| compound | system | theory | VBM depth below vacuum [eV] |
|---|---|---|---|
| thallium iodide (TlI) | two-dimensional crystal | DFT (PBEsol) | 5.41 |